Computed values

Crystal	Symmetry	Method	Remark	Hole effective mass (harmonic mean over directions) [m0]
Y2Se3	C2/c	DFT-r2SCAN	doubtful	0.497